First-principles data

At the r2SCAN+U level, SrCoO2F (space group Imm2, #44) shows an E_f of -2.52 eV atom⁻¹. At the r2SCAN+rVV10 level, Nb2SeS2 (space group C2/c) shows an E_f of -1.25 eV atom⁻¹. According to r2SCANh, BaIr2O5 (space group P-1) has an E_f of -1.44 eV atom⁻¹. At the HSEsol level, Cs2NaInBi2 (space group Ibam, #72) shows an E_f of -0.51 eV atom⁻¹. At the r2SCAN meta-GGA level, AlBO3 (space group C2/c, #15) shows an E_f of -2.91 eV atom⁻¹. According to r2SCAN+rVV10, Ag3AlP2 (space group I-42d, #122) has an E_f of -0.04 eV atom⁻¹. According to r2SCAN meta-GGA, CoZn (space group R-3m) has an E_f of 0.05 eV atom⁻¹. As measured, CdAs2 (I4122) has a formation enthalpy of -4.2 kcal/mol (298 K). At the r2SCAN+rVV10 level, CdAs2 (space group I4122, #98) shows an E_f of -0.13 eV atom⁻¹. According to r2SCAN meta-GGA, MgFeRu (space group Imma, #74) has an E_f of 0.06 eV atom⁻¹. According to r2SCAN meta-GGA, Fe2ZnGa3Ge2 (space group P21/c) has an E_f of 0.01 eV atom⁻¹. At the r2SCAN+rVV10 level, Bi2WO7 (space group P2, #3) shows an E_f of -1.66 eV atom⁻¹. At the r2SCAN+rVV10 level, FeGa2S5 (space group P2/c) shows an E_f of -0.53 eV atom⁻¹. At the r2SCAN+U level, InGaV2O6 (space group P21, #4) shows an E_f of -2.26 eV atom⁻¹. According to r2SCAN+rVV10, BeSi2O5 (space group Aem2, #39) has an E_f of -3.02 eV atom⁻¹. At the r2SCAN meta-GGA level, RuAl2Si (space group Cmcm, #63) shows an E_f of -0.37 eV atom⁻¹. At the r2SCAN meta-GGA level, YScO3 (space group P63cm, #185) shows an E_f of -3.84 eV atom⁻¹.